Within r2SCAN ΔSCF on r2SCAN+rVV10 geometries, a surface Ni atom (bonded to 4 Si, and to 2 C of the adsorbate; 0.2 Å above the adsorbate-free surface's top heavy atom) beside intact adsorbed MgCp2 on pristine (010) facet of Pnma NiSi (smallest lattice constant b) (surface coverage 0.89 nm⁻²) (remark: its lab check passed, but had no case like this; the thin slab distorts; the surface is metastable, as it has a lower form; partly dissociated, with a bond stretched by over 18%; its calibration, in a metal, may not carry over; at best metastable, as a reacted form is lower) is found to have a Ni 2p3/2 binding energy (referenced to the Fermi level, calibrated to one measured line) of 853.05 eV. Within r2SCAN ΔSCF on r2SCAN+rVV10 geometries, a surface Ni atom (bonded to 6 Al and 3 Ni, and to N of the adsorbate; level with the adsorbate-free surface's top heavy atom) beside intact adsorbed benzotriazole on clean NiAl(110) surface (surface coverage 1.08 nm⁻²) (remark: its lab check passed, but had no case like this) is found to have a Ni 2p3/2 binding energy (referenced to the Fermi level, calibrated to one measured line) of 852.85 eV, a Ni 2p3/2 core-level shift with respect to the substrate line of -0.02 eV, an initial-state contribution to the Ni 2p3/2 core-level shift relative to the substrate peak of 0.15 eV and a Ni 2p3/2 final-state shift vs. the substrate line of -0.17 eV.